Calculated properties

compound, system, functional, remark, result
gaseous ZnCl2(NHMe2), name: dichloro(dimethylamine)zinc, ωB97X-D3(BJ), -, zinc–chlorine distance (centre to ligand) 2.148 angstrom; distance between Zn and N 2.097 angstrom; bond angle ∠(Cl–Zn–Cl) 147 °; minimum Cl-Zn-N angle 106 °; max. bond angle Cl-Zn-N 107 °
"Si(100)-(2×1), with one H on each dimer atom", "etch step (*Si)2SiF2 + HF(g) + NH3(g) → (*Si)SiF3 + *SiH + NH3(g) (HF breaking the Si-Si back bond, with NH3 as the proton's relay; once the site has reacted with 1 HF), 1.18 nm² cell", ωB97M-V//r2SCAN+rVV10 with a CCSD(T) cluster correction, r2SCAN+rVV10 missed its lab check on barriers, ΔE‡ relative to the adsorbed state 0.69 eV; transition-state energy vs. reactants at infinite separation -0.18 eV; reverse barrier from the adsorbed products 1.33 eV
Hf0.5Zr0.5O2 (polar orthorhombic Pca2₁) doped with Gd on 6.25% of the cation sublattice and charge-balanced by vacancies on 1.56% of O sites, "(001) film at -3% biaxial strain, one quasi-random Hf15Zr15Gd2O63 cell, uniform polarization reversal with the polar and spacer layers swapping roles", r2SCAN+rVV10, not checked against measurements, "transition-state energy for polarization switching, relative to the initial polar state 56.4 meV per formula unit; total energy change on polarization reversal with the dopant configuration frozen 28.8 meV per formula unit; Ps along c (ΔP/2) 58.4 μC cm⁻²"
rutile-phase TiO2 containing 1 Al in place of Ti and 1 F in place of O per 8 formula units, "lowest arrangement found, (001) film at 0% biaxial strain, space group Cm", DFT (LDA), not checked against measurements, strain energy relative to the unstrained cell 0.0 meV per formula unit; mean in-plane stress σ∥ (tension positive) 0.0 GPa
As + Pt system (two neutral atoms in free space), "lowest electronic state found, relative to the separate atoms", scalar-relativistic Hartree-Fock, not checked against measurements, E_int at R = 0.35 Å 8839.8 eV; E_int at R = 0.4 Å 6061.8 eV; E_int at R = 0.45 Å 4281.8 eV; E_int at R = 0.5 Å 3064.2 eV; E_int at R = 0.6 Å 1602.7 eV; E_int at R = 0.7 Å 897.8 eV
(110) face of bare molybdenum, "ordered monolayer of the phosphonic acid C6H7O3P (R-PO(OH)2 → RPO3H* + ½ H2, R = phenyl), 4.09 molecules per nm², 2 per cell", r2SCAN+rVV10 on rev-vdW-DF2 geometries, this kind of calculation missed its lab check; such changes were mostly too negative, work function difference (coated minus uncoated) -2.79 eV
Sc at the fcc Cu Σ9 (221)[1-10] symmetric tilt GB, "substituting for Cu 2.2 Å from the boundary plane, one solute atom per 0.77 nm²", DFT-r2SCAN, this method missed its lab check, E_seg relative to a substitutional site in bulk Cu (negative if bound) -0.18 eV
amorphous indium gallium zinc oxide with an atomic ratio of In:Ga:Zn = 1:3:2, "Ga atom (with a share of the trapped electrons; neighbours O at 1.90, 1.91 and 1.96 Å; nearest metal Zn at 2.43 Å; 1.75 Å from the defect) at an O vacancy holding one H (charge -1; as H on metal; the missing O was bonded to 2 Ga and 1 Zn; nearest metals Zn at 1.2 Å, Ga at 1.8 Å, Ga at 2.2 Å, Zn at 3.1 Å and Zn at 3.6 Å)", DFT-r2SCAN, "a learned potential made the glass; metals trap two of the electrons, and in HSE06 such forms are almost never as stable as charge +1; includes a lasting rearrangement of the glass", "change in atomic-sphere s occupancy Δns (same atom, with the defect minus without) 0.13"
amorphous porous organosilicate (SiCOH) with a 2:3 molar ratio of methyl groups to silicon (Si27C18O45H54 structural model), "one Xe atom, at one cell's bottleneck, centred 2.54 Å from the nearest atom of the undisturbed glass, closest contact Xe to H 2.84 Å", r2SCAN on r2SCAN+rVV10 geometries, not checked against measurements; the glass is a bond-switching model, Ea for permeation (highest transition state on the easiest route through the glass vs. the free gas) 0.20 eV; energy barrier for diffusion along the easiest path through the glass (highest point minus lowest-energy site) 0.26 eV
amorphous In-Ga oxide (In:Ga = 1:1), "O atom (bonded to 3 In and 1 Ga; 2.88 Å from the defect) at an O vacancy holding one H (charge -1; as H on metal; the missing O was bonded to 3 In and 1 Ga; nearest metals Ga at 1.7 Å, In at 1.8 Å, In at 2.5 Å, Ga at 3.6 Å and Ga at 3.7 Å)", DFT-r2SCAN, "such values missed their lab check; a learned potential made the glass; metals trap two of the electrons, and in HSE06 such forms are almost never as stable as charge +1", NQCC C_Q for ¹⁷O 2.75 MHz; EFG asymmetry parameter η 0.88
aqueous cleavage of the Si-O bond of Si(OSiH3)3-OH (a cluster model of SiO2) by OH⁻, "3 further explicit waters, etchant at 1 mol/L, associative path", r2SCAN-D4/SMD//B3LYP-D4, this method missed its lab check, "overall free-energy barrier ΔG‡ (25 °C, largest climb from the reactants or any earlier minimum) 67.8 kJ mol⁻¹; lg(k/s⁻¹) per bond from Eyring theory at 25 °C and c(etchant) = 1 mol/L 0.9"
"AlN(0001), with NH2 on three in four of the top Al atoms and NH3 on the rest, carrying the product of N-H* + MoF6 → N-MoF5* + HF", "reaction MoF5* + H2 → MoHF4* + HF, 1.00 nm² cell", HSE06-D3(BJ)//r2SCAN+rVV10, not checked against measurements; a lower path may exist; the polar slab has an unscreened field; the precursor's own reaction is doubtful; the reference surface relaxed to a lower form, ΔE‡ (from the adsorbed state) 1.38 eV; ETS − E(separated reactants) 1.27 eV